Computed values

We ran harmonic transition-state theory on rev-vdW-DF2 on the reaction Ir(Me-amd)(CO)2* → Ir(CO)2* + Me-amd* on Ir(111) precovered with 5.0 C2H5 per nm² (1.61 nm² cell, Me-amd: N,N'-dimethylacetamidinate) (remark: this method missed its lab check on clean surfaces' barriers; the barrier may be far too high, as the path may not begin at the reactant's lowest pose; the saddle has no imaginary mode on a rigid slab; the saddle is mainly another motion than the bond's breaking; may be too fast, as any rise to the separated fragments isn't counted) and found that its log10(k$_{f}$/s⁻¹) at 200 °C is -3.9, its log10(k$_{f}$/s⁻¹) at 300 °C is -1.2, its log10(k$_{f}$/s⁻¹) at 400 °C is 0.6 and its log10 of the reactive sticking coefficient at 300 °C, neglecting site blocking by the layer is -11.7.